Calculated properties

At the DFT (r2SCAN) level, InAu2Sr (No. 166) shows a mean Bader charge (Sr) of 1.46 e, a mean Bader charge (Au) of -0.96 e and a mean Bader charge (In) of 0.47 e.

According to DFT (r2SCAN), Ga4Y2Sr6O15 (No. 5) has a mean Bader charge (Sr) of 1.61 e, a mean Bader charge (Y) of 2.20 e, a mean Bader charge (Ga) of 1.86 e and a mean Bader charge (O) of -1.44 e.